With PBEsol, we obtain for the band of the Si-O stretch of OH bonded to Si (mixed with the motion of the slab's own bonds; the higher in wavenumber of 2 such; 2 modes per cell) at the reacting site after the step O-SiMe3* + AlMe3 → O-AlMe2* + SiMe4 (earlier: SiMe3(NMe2) binds at O-H and loses NMe2 as HNMe2) on alpha-cristobalite SiO2 (101) surface carrying 4.9 × 10¹⁴ single silanols/cm² (cell covering 1.6 square nanometres) (remark: not checked against measurements; the product may have lower forms; rough, from few k-points) an infrared intensity (per cell, summed over both in-plane directions) of 150 km/mol.